Relaxed structures from a DFT study of interstitial O near the interface of amorphous HfO2 on amorphous Al2O3

They can include metastable forms and reference structures, such as a clean host or a free molecule. Learned potentials proposed many of the starting structures, and made any amorphous part.

A periodic cell (Al52Hf40O159), relaxed in r2SCAN:
251
Lattice="11 0 0 0 11 0 0 0 23.3476" pbc="T T T"
Al 3.328 7.161 0.016
O 0.776 4.519 0.158
Hf 0.065 6.554 0.269
Hf 1.221 9.502 0.326
O 2.446 0.17 0.524
Hf 4.719 2.309 0.457
O 9.689 3.084 0.514
O 3.778 5.455 0.528
O 7.112 7.247 0.65
Hf 8.189 1.845 0.821
Hf 4.521 9.993 0.965
Hf 8.057 8.94 1.089
O 1.764 7.611 1.16
O 10.033 8.21 1.161
O 4.433 7.831 1.327
O 8.601 10.981 1.485
O 7.492 4.964 1.585
O 1.007 1.938 1.672
O 6.312 9.828 1.809
Hf 5.371 5.835 1.856
O 4.409 1.164 2.022
O 5.078 3.77 1.969
O 10.195 5.627 2.017
Hf 0.08 3.762 2.158
O 0.882 9.866 2.333
O 7.057 1.768 2.623
O 3.44 9.937 2.646
Hf 2.353 0.727 2.752
O 1.653 4.418 3.036
Hf 2.887 8.001 3.062
Hf 10.65 8.369 3.147
O 8.426 9.038 3.174
Hf 8.437 5.255 3.32
O 3.902 6.289 3.326
Hf 7.373 10.896 3.372
O 9.541 3.466 3.525
O 6.6 6.459 3.49
Hf 5.28 2.637 3.673
O 1.158 7.201 3.672
O 3.468 1.834 4.138
O 9.394 6.96 4.171
O 7.087 3.981 4.344
O 1.234 0.879 4.423
O 8.938 0.578 4.498
O 4.493 4.227 4.627
Hf 2.586 5.17 4.607
Hf 7.428 7.931 4.729
O 6.347 9.762 4.741
O 3.165 8.548 4.952
O 10.729 9.19 4.96
Hf 8.363 2.527 5.062
O 6.427 1.576 5.171
Hf 10.741 0.13 5.467
O 1.88 3.515 5.554
Hf 5.668 5.563 5.668
O 7.699 6.074 5.798
O 5.712 7.595 5.841
O 1.24 6.053 5.999
Hf 4.598 9.287 6.016
O 4.158 0.274 6.075
Hf 2.606 1.636 6.089
O 9.975 5.052 6.104
Hf 10.435 7.163 6.067
O 10.261 2.111 6.199
O 8.564 8.589 6.221
O 3.753 5.904 6.434
O 1.392 0.029 6.802
O 8.043 3.162 6.931
O 4.31 2.823 7.033
Hf 0.572 4.097 6.972
Hf 5.613 1.243 7.21
O 0.823 8.235 7.255
O 9.858 10.643 7.389
O 6.212 5.011 7.547
Hf 8.366 5.098 7.502
O 7.678 0.819 7.552
Hf 2.436 6.984 7.6
Hf 7.884 9.831 7.565
O 5.843 10.096 7.687
O 1.576 2.418 7.819
O 3.649 8.69 7.818
O 9.56 6.881 7.862
Hf 9.379 1.801 8.099
O 1.512 5.273 8.316
Hf 0.601 9.959 8.323
O 10.024 3.811 8.426
O 3.848 0.757 8.65
Hf 4.833 4.024 8.672
O 5.96 2.358 8.971
O 8.327 9.213 9.346
O 10.96 0.827 9.352
O 4.095 5.913 9.351
Hf 4.267 9.886 9.402
Hf 2.216 1.661 9.586
O 8.32 5.474 9.562
O 3.124 3.531 9.697
O 1.978 7.313 9.742
O 2.086 10.329 9.722
Hf 9.378 7.325 9.852
O 10.88 8.749 9.873
O 8.821 2.188 10.014
O 5.792 8.439 10.034
Hf 2.101 5.288 10.239
O 5.834 10.926 10.434
Hf 9.548 4.052 10.531
O 0.716 3.84 10.552
Hf 5.631 1.874 10.922
O 5.577 3.972 10.866
Hf 4.615 7.072 10.903
O 10.486 6.078 11.015
O 3.574 8.852 11.139
Hf 7.248 9.613 11.073
O 3.734 1.511 11.221
Hf 1.46 8.853 11.221
Hf 10.22 0.849 11.294
O 1.296 1.487 11.537
O 8.371 7.874 11.506
O 8.27 0.26 11.784
O 3.047 6.124 11.908
O 10.162 2.709 12.125
O 8.24 4.42 12.108
Al 6.502 4.684 12.147
O 6.178 6.438 12.059
O 0.026 10.135 12.083
Al 0.866 3.215 12.221
Al 2.754 1.239 12.701
O 6.528 2.084 12.751
Al 10.714 6.289 12.773
O 1.01 7.543 12.826
Al 7.496 7.312 12.979
O 6.809 9.064 12.993
O 0.704 4.837 13.079
O 2.148 10.554 13.257
Al 8.191 1.319 13.354
O 2.213 2.885 13.358
O 4.319 0.641 13.581
O 9.055 6.343 13.595
Al 2.564 6.792 13.553
O 9.891 0.741 13.683
Al 0.382 10.668 13.882
Al 8.395 4.519 14.018
O 6.586 4.569 13.955
O 3.51 8.301 13.979
O 4.261 6.069 14.101
Al 5.707 1.443 14.213
O 8.672 2.789 14.35
Al 3.6 10.094 14.257
O 7.105 0.395 14.526
O 3.965 4.737 14.636
Al 1.685 4.162 14.657
O 6.742 7.309 14.747
Al 6.878 9.634 14.675
Al 10.298 2.122 14.943
O 0.896 1.171 14.957
Al 4.882 7.601 14.975
O 1.899 5.991 15.065
O 10.864 9.609 15.209
O 10.921 3.83 15.31
Al 5.512 4.29 15.287
O 5.206 9.492 15.306
O 5.381 2.527 15.576
O 8.274 9.126 15.632
O 8.466 5.17 15.814
O 3.208 10.905 15.8
Al 8.253 7.244 15.873
O 2.422 3.195 16.019
Al 2.225 1.37 16.07
O 10.029 7.041 16.21
O 9.704 1.196 16.342
Al 10.33 5.166 16.426
Al 9.356 10.389 16.367
Al 0.1 8.423 16.5
O 4.323 7.181 16.594
Al 2.359 6.261 16.807
O 5.922 4.826 16.937
Al 4.358 10.273 17.055
O 1.67 7.913 17.173
Al 5.62 2.248 17.358
Al 7.716 4.673 17.392
O 0.802 5.48 17.364
O 7.327 2.822 17.495
O 7.396 7.09 17.466
Al 8.618 1.634 17.618
O 10.39 9.663 17.639
O 8.058 10.97 17.62
O 5.436 0.569 17.655
Al 5.636 7.509 17.748
O 2.568 1.547 17.776
Al 2.575 3.386 17.799
O 9.637 4.384 17.949
O 3.244 5.14 17.931
O 5.505 9.209 17.966
O 2.957 10.063 18.204
O 4.468 3.11 18.467
Al 4.949 4.92 18.496
Al 6.762 10.316 18.62
Al 2.127 8.648 18.71
O 1.2 3.516 18.962
Al 0.216 5.026 19.031
O 7.675 5.135 19.129
O 9.245 2.036 19.189
O 5.352 6.545 19.16
Al 10.711 10.354 19.246
Al 2.713 0.499 19.274
Al 8.017 7.015 19.278
O 0.878 0.619 19.543
O 9.729 6.962 19.528
O 7.588 8.9 19.455
Al 8.864 3.835 19.619
O 0.717 8.992 19.716
O 3.101 7.909 19.94
O 1.134 6.264 19.966
O 6.738 0.424 20.126
Al 1.006 2.281 20.209
O 2.76 1.973 20.333
O 5.374 4.429 20.298
Al 3.987 3.196 20.429
O 9.477 10.748 20.415
Al 8.305 1.257 20.549
Al 0.023 7.564 20.485
O 3.825 10.638 20.53
O 10.307 4.255 20.561
Al 2.715 6.308 20.779
O 7.862 3.023 20.859
Al 5.763 6.101 20.985
O 7.277 7.03 21.004
O 2.996 4.531 21.127
Al 4.016 8.883 21.143
Al 7.262 8.777 21.177
Al 5.316 0.315 21.28
O 5.096 2.244 21.44
O 5.678 9.391 21.589
Al 6.417 3.492 21.65
O 4.354 6.967 21.717
O 0.493 2.416 21.918
O 0.094 8.107 22.196
Al 9.566 10.618 22.162
O 8.513 1.014 22.329
Al 10.404 3.882 22.363
O 6.44 5.108 22.4
O 1.96 6.355 22.424
O 8.393 9.313 22.445
O 9.465 5.555 22.729
O 3.136 8.97 22.77
Al 2.524 4.573 22.906
O 0.104 10.964 22.898
O 5.198 0.415 23.058
O 2.851 2.811 23.236
Al 1.374 1.559 23.282
O 6.65 2.74 23.31
Al 7.8 5.74 23.341

A periodic cell (Al52Hf40O159, charge +2), relaxed in r2SCAN:
251
Lattice="11 0 0 0 11 0 0 0 23.3476" pbc="T T T"
Al 3.331 7.154 0.023
O 0.776 4.51 0.163
Hf 0.073 6.548 0.261
Hf 1.218 9.489 0.336
O 2.447 0.158 0.55
Hf 4.714 2.302 0.456
O 9.69 3.082 0.519
O 3.785 5.447 0.534
O 7.12 7.239 0.656
Hf 8.19 1.845 0.82
Hf 4.524 9.988 0.973
Hf 8.07 8.931 1.081
O 1.767 7.598 1.178
O 10.057 8.219 1.16
O 4.434 7.826 1.337
O 8.602 10.98 1.491
O 7.496 4.958 1.584
O 1 1.923 1.681
O 6.325 9.819 1.8
Hf 5.38 5.832 1.851
O 4.419 1.167 2.035
O 5.086 3.768 1.974
O 10.205 5.636 2.028
Hf 0.082 3.749 2.149
O 0.91 9.841 2.362
O 7.082 1.775 2.655
O 3.47 9.935 2.679
Hf 2.352 0.71 2.757
O 1.667 4.395 3.024
Hf 2.904 8.002 3.07
Hf 10.67 8.33 3.144
O 8.446 9.027 3.171
Hf 8.452 5.256 3.307
O 3.923 6.289 3.341
Hf 7.391 10.884 3.348
O 9.543 3.469 3.528
O 6.613 6.452 3.507
Hf 5.276 2.626 3.666
O 1.187 7.163 3.689
O 3.463 1.829 4.146
O 9.404 6.956 4.192
O 1.238 0.863 4.441
O 7.093 4.003 4.365
O 8.936 0.567 4.515
O 4.488 4.218 4.62
Hf 2.579 5.171 4.578
Hf 7.443 7.941 4.727
O 6.345 9.762 4.725
O 3.175 8.509 4.988
O 10.756 9.165 4.969
Hf 8.363 2.527 5.053
O 6.416 1.604 5.204
Hf 10.733 0.114 5.464
O 1.867 3.529 5.562
Hf 5.692 5.556 5.625
O 7.714 6.097 5.824
O 5.718 7.588 5.841
O 1.267 6.061 6.016
Hf 4.621 9.298 6.004
O 4.155 0.281 6.095
Hf 2.599 1.646 6.073
O 9.988 5.078 6.119
Hf 10.455 7.191 6.085
O 10.269 2.108 6.198
O 8.567 8.617 6.224
O 3.776 5.857 6.45
O 1.403 0.044 6.829
O 8.061 3.171 6.93
O 4.29 2.837 7.021
Hf 0.576 4.129 6.985
Hf 5.627 1.263 7.198
O 0.854 8.233 7.293
O 9.883 10.64 7.403
O 6.217 5.031 7.541
Hf 8.369 5.105 7.51
O 7.692 0.824 7.572
Hf 2.504 6.971 7.568
Hf 7.906 9.837 7.592
O 5.854 10.112 7.691
O 1.574 2.441 7.83
O 3.66 8.699 7.828
O 9.554 6.911 7.872
Hf 9.398 1.807 8.083
Hf 0.643 9.967 8.329
O 10.025 3.822 8.431
O 1.444 5.367 8.364
Hf 4.797 4.061 8.611
O 3.86 0.794 8.678
O 5.95 2.417 8.944
O 3.984 6.004 9.286
O 10.982 0.829 9.366
O 8.405 9.242 9.38
Hf 4.291 9.917 9.386
Hf 2.197 1.682 9.611
O 8.326 5.489 9.575
O 3.108 3.58 9.695
O 2.11 10.356 9.752
Hf 9.386 7.309 9.862
O 1.929 7.399 9.868
O 10.967 8.691 9.928
O 8.845 2.18 10.019
O 5.834 8.448 10.013
Hf 2.04 5.28 10.265
O 5.844 10.95 10.445
O 0.726 3.772 10.535
Hf 9.544 4.047 10.53
O 5.54 4.028 10.842
Hf 5.596 1.912 10.886
Hf 4.651 7.083 10.865
O 10.535 6.04 10.99
O 3.625 8.851 11.128
Hf 7.266 9.629 11.078
O 3.707 1.546 11.231
Hf 10.189 0.888 11.292
Hf 1.505 8.965 11.334
O 8.391 7.871 11.511
O 1.275 1.469 11.575
O 8.255 0.283 11.79
O 3.07 6.159 11.894
O 10.159 2.738 12.15
O 8.227 4.411 12.091
Al 6.494 4.687 12.132
O 6.178 6.449 12.063
O 10.97 10.146 12.077
Al 0.868 3.206 12.228
Al 2.736 1.233 12.711
O 6.478 2.098 12.728
Al 10.713 6.29 12.756
O 0.998 7.554 12.837
O 0.745 4.856 13.047
Al 7.507 7.313 12.978
O 6.823 9.065 12.988
O 2.13 10.469 13.189
Al 8.156 1.331 13.351
O 2.224 2.895 13.36
Al 2.525 6.781 13.546
O 4.264 0.633 13.594
O 9.065 6.322 13.574
O 9.861 0.745 13.683
O 6.583 4.576 13.942
Al 0.344 10.667 13.881
Al 8.393 4.522 14.009
O 3.507 8.257 13.97
O 4.236 6.013 14.076
Al 5.666 1.445 14.193
O 8.645 2.79 14.348
Al 3.587 10.059 14.252
O 7.071 0.411 14.509
O 4.007 4.724 14.587
Al 1.651 4.145 14.661
O 6.745 7.291 14.733
Al 6.878 9.655 14.663
O 0.905 1.169 14.9
Al 10.274 2.119 14.927
Al 4.911 7.62 14.956
O 1.922 5.956 15.063
O 10.856 9.609 15.208
O 10.899 3.833 15.279
Al 5.558 4.269 15.299
O 5.198 9.487 15.263
O 5.363 2.522 15.569
O 8.262 9.13 15.623
O 8.456 5.17 15.807
O 3.165 10.858 15.789
Al 8.245 7.251 15.879
O 2.407 3.185 16.01
Al 2.213 1.349 16.059
O 10.023 7.043 16.198
O 9.718 1.196 16.341
Al 10.309 5.17 16.421
Al 9.346 10.388 16.373
Al 0.095 8.424 16.504
O 4.341 7.158 16.551
Al 2.338 6.249 16.812
O 5.922 4.825 16.938
Al 4.33 10.267 17.061
O 1.669 7.904 17.168
Al 5.613 2.235 17.357
Al 7.716 4.663 17.391
O 0.784 5.473 17.356
O 7.32 2.816 17.48
O 7.394 7.087 17.465
O 5.419 0.558 17.643
Al 8.618 1.636 17.613
O 10.381 9.659 17.638
O 8.046 10.974 17.605
Al 5.631 7.497 17.735
O 2.569 1.528 17.761
Al 2.58 3.366 17.798
O 9.623 4.377 17.941
O 3.239 5.13 17.909
O 5.498 9.198 17.937
O 2.945 10.053 18.211
O 4.461 3.104 18.458
Al 4.939 4.913 18.495
Al 6.745 10.32 18.606
Al 2.118 8.636 18.716
O 1.199 3.504 18.951
Al 0.222 5.013 19.032
O 7.681 5.132 19.128
O 5.343 6.539 19.149
O 9.236 2.033 19.188
Al 10.707 10.352 19.247
Al 2.705 0.491 19.278
Al 8.007 7.022 19.274
O 7.577 8.906 19.446
O 0.874 0.616 19.54
O 9.719 6.968 19.528
Al 8.864 3.825 19.627
O 0.706 8.985 19.713
O 3.096 7.903 19.945
O 1.131 6.259 19.962
O 6.728 0.424 20.116
Al 1.002 2.276 20.21
O 2.758 1.972 20.321
O 5.376 4.425 20.291
Al 3.986 3.191 20.434
O 9.469 10.744 20.413
Al 8.297 1.251 20.55
Al 0.02 7.559 20.488
O 3.817 10.635 20.533
O 10.312 4.252 20.555
Al 2.711 6.305 20.786
O 7.863 3.02 20.867
Al 5.755 6.099 20.985
O 7.265 7.037 20.99
O 2.997 4.528 21.129
Al 4.01 8.88 21.15
Al 7.259 8.784 21.175
Al 5.311 0.312 21.281
O 5.093 2.243 21.447
O 5.675 9.393 21.588
Al 6.417 3.488 21.656
O 4.351 6.964 21.722
O 0.49 2.409 21.919
O 0.102 8.099 22.197
Al 9.571 10.618 22.161
O 8.511 1.009 22.331
Al 10.406 3.875 22.362
O 6.443 5.109 22.396
O 1.96 6.347 22.433
O 8.4 9.307 22.441
O 9.47 5.549 22.729
O 3.133 8.963 22.781
Al 2.526 4.564 22.912
O 0.11 10.959 22.904
O 5.188 0.411 23.062
O 2.845 2.799 23.24
Al 1.367 1.544 23.287
O 6.647 2.739 23.319
Al 7.804 5.733 23.338

A periodic cell (Al52Hf40O159), relaxed in r2SCAN:
251
Lattice="11 0 0 0 11 0 0 0 23.3476" pbc="T T T"
Al 3.306 7.153 0.025
O 0.75 4.511 0.16
Hf 0.05 6.552 0.263
Hf 1.195 9.5 0.343
Hf 4.689 2.293 0.443
O 2.417 0.168 0.537
O 9.665 3.083 0.519
O 3.75 5.449 0.547
O 7.095 7.269 0.625
Hf 8.164 1.844 0.803
Hf 4.512 9.989 0.979
Hf 8.058 8.946 1.105
O 1.736 7.609 1.187
O 10.038 8.223 1.16
O 4.419 7.828 1.331
O 8.586 10.982 1.467
O 7.486 4.99 1.581
O 0.976 1.932 1.692
Hf 5.369 5.823 1.842
O 6.307 9.829 1.815
O 4.41 1.144 2.01
O 5.074 3.755 1.951
O 10.2 5.643 2.028
Hf 0.075 3.77 2.161
O 0.869 9.873 2.35
O 7.065 1.771 2.614
O 3.428 9.931 2.658
Hf 2.349 0.725 2.759
O 1.651 4.411 3.051
Hf 2.897 7.992 3.08
Hf 10.664 8.345 3.147
O 8.444 9.044 3.177
Hf 8.435 5.269 3.331
O 3.911 6.28 3.326
Hf 7.381 10.902 3.38
O 9.544 3.483 3.536
O 6.599 6.465 3.489
Hf 5.292 2.634 3.659
O 1.175 7.188 3.722
O 3.481 1.834 4.134
O 9.423 6.969 4.179
O 7.085 3.968 4.337
O 1.263 0.859 4.445
O 8.969 0.558 4.483
O 4.512 4.229 4.606
Hf 2.614 5.153 4.606
Hf 7.466 7.933 4.736
O 6.354 9.749 4.729
Hf 8.393 2.51 5.049
O 3.22 8.514 4.968
O 10.777 9.161 4.981
O 6.455 1.551 5.139
Hf 10.77 0.111 5.485
O 1.901 3.517 5.568
Hf 5.727 5.549 5.633
O 7.758 6.042 5.735
O 5.76 7.578 5.869
Hf 4.645 9.283 6.025
O 4.176 0.261 6.075
Hf 2.631 1.634 6.098
O 10.078 5.098 6.117
O 1.357 6.059 6.058
Hf 10.562 7.19 6.074
O 10.288 2.085 6.173
O 8.58 8.614 6.218
O 3.832 5.831 6.499
O 1.423 0.03 6.829
O 8.112 3.189 6.9
O 4.338 2.819 6.975
Hf 0.652 4.15 7.024
Hf 5.652 1.246 7.177
O 0.94 8.215 7.32
O 9.912 10.629 7.411
O 7.736 0.835 7.485
O 6.295 5.02 7.518
Hf 8.44 5.123 7.474
Hf 7.93 9.846 7.572
Hf 2.581 6.953 7.669
O 5.887 10.128 7.682
O 1.605 2.443 7.834
O 9.614 6.939 7.84
O 3.709 8.704 7.848
Hf 9.434 1.805 8.072
O 10.079 3.816 8.408
O 1.489 5.364 8.427
Hf 0.663 9.943 8.363
Hf 4.866 4.058 8.585
O 3.868 0.809 8.658
O 5.997 2.384 8.897
O 4.106 5.925 9.286
O 0.002 0.832 9.365
O 8.406 9.25 9.357
Hf 4.287 9.952 9.419
O 8.398 5.498 9.526
Hf 2.21 1.677 9.614
O 3.188 3.534 9.682
Hf 9.463 7.34 9.849
O 2.132 10.357 9.751
O 0.013 8.694 9.919
O 8.86 2.196 9.976
O 2.252 7.332 9.969
O 5.793 8.472 10.009
Hf 2.182 5.245 10.315
O 5.865 10.972 10.405
Hf 9.593 4.059 10.503
O 0.794 3.782 10.554
Hf 5.593 1.927 10.85
O 5.619 4.021 10.751
Hf 4.522 7.16 10.861
O 10.567 6.054 10.993
Hf 7.254 9.619 11.04
O 3.717 1.513 11.242
O 3.656 8.991 11.243
Hf 10.193 0.848 11.28
Hf 1.538 8.905 11.368
O 8.407 7.885 11.469
O 1.282 1.456 11.591
O 8.246 0.292 11.743
O 8.251 4.446 12.012
Al 6.522 4.784 12.011
O 3.223 5.954 12.034
O 6.152 6.531 12.002
O 10.158 2.702 12.103
O 10.971 10.118 12.098
Al 0.867 3.178 12.23
Al 2.741 1.225 12.724
O 6.458 2.101 12.671
Al 10.768 6.272 12.761
Al 7.534 7.335 12.936
O 1.128 7.454 12.852
O 6.871 9.107 12.98
O 0.641 4.767 13.102
O 2.129 10.459 13.181
Al 8.118 1.366 13.289
O 2.242 2.914 13.37
O 9.091 6.328 13.53
O 4.231 0.679 13.667
O 9.807 0.734 13.671
Al 2.745 6.604 13.671
O 6.584 4.634 13.802
Al 8.368 4.556 13.939
Al 0.328 10.672 13.856
O 3.544 8.216 13.973
Al 5.62 1.586 14.192
Al 3.577 10.033 14.229
O 8.627 2.827 14.271
O 7.036 0.527 14.504
O 4.4 5.954 14.499
Al 6.881 9.778 14.627
Al 1.517 4.056 14.696
O 6.822 7.29 14.682
Al 5.016 7.612 14.839
O 0.862 1.196 14.856
Al 10.207 2.111 14.896
Al 5.417 4.673 15.097
O 1.94 5.785 15.11
O 5.22 9.528 15.199
O 10.82 9.647 15.207
O 5.221 2.891 15.323
O 10.819 3.791 15.341
O 8.224 9.195 15.618
O 8.392 5.2 15.775
O 3.02 10.742 15.759
Al 8.241 7.291 15.852
Al 2.178 1.304 16.025
O 2.37 3.164 16.04
O 10 7.061 16.137
O 9.652 1.218 16.32
Al 10.176 5.137 16.42
Al 9.335 10.421 16.353
Al 0.052 8.44 16.478
O 4.671 7.647 16.619
O 5.855 4.893 16.861
Al 2.122 6.137 16.904
Al 4.34 10.349 16.968
O 5.226 0.823 17.106
Al 5.489 2.492 17.103
O 3.904 6.526 17.122
O 1.593 7.878 17.144
O 7.241 2.848 17.365
Al 7.619 4.66 17.351
O 0.582 5.475 17.406
O 7.483 7.162 17.492
Al 8.533 1.684 17.569
O 10.343 9.672 17.63
O 8.04 10.996 17.631
O 2.416 1.45 17.746
Al 2.456 3.264 17.865
O 9.483 4.313 17.905
Al 5.889 7.804 17.963
O 5.583 9.499 18.021
O 2.903 5.022 18.221
O 2.999 10.018 18.203
Al 4.726 5.156 18.313
O 4.396 3.195 18.36
Al 2.124 8.611 18.667
Al 6.948 10.293 18.757
O 0.978 3.411 18.925
Al 0.112 4.993 19.081
O 7.611 5.122 19.111
O 9.14 2.026 19.165
O 5.411 6.657 19.18
Al 10.689 10.322 19.245
Al 2.676 0.455 19.259
Al 8.035 6.896 19.332
O 9.738 6.879 19.538
O 7.544 8.787 19.504
O 0.864 0.549 19.631
Al 8.776 3.809 19.595
O 0.69 8.94 19.663
O 3.05 7.873 19.945
O 1.082 6.196 20.013
O 6.701 0.434 20.122
O 2.751 2.02 20.195
Al 0.977 2.237 20.219
Al 3.984 3.25 20.325
O 5.323 4.477 20.265
O 9.414 10.713 20.38
Al 0.021 7.535 20.487
Al 8.262 1.28 20.554
O 10.193 4.243 20.573
O 3.756 10.634 20.555
Al 2.674 6.26 20.779
O 7.786 3.021 20.853
Al 5.727 6.088 20.984
O 7.301 6.953 21.077
Al 3.964 8.861 21.148
O 2.96 4.5 21.156
Al 5.255 0.321 21.262
Al 7.224 8.692 21.255
O 5.033 2.249 21.397
O 5.645 9.369 21.548
Al 6.342 3.5 21.63
O 4.326 6.962 21.724
O 0.475 2.415 21.92
Al 9.547 10.606 22.137
O 0.072 8.105 22.185
O 8.516 1.015 22.309
Al 10.367 3.881 22.364
O 6.368 5.093 22.433
O 1.939 6.351 22.44
O 8.373 9.309 22.449
O 9.444 5.558 22.741
O 3.108 8.962 22.785
Al 2.504 4.557 22.918
O 0.081 10.954 22.886
O 5.164 0.399 23.036
Al 1.338 1.554 23.301
O 6.615 2.711 23.281
O 2.814 2.793 23.261
Al 7.764 5.753 23.311
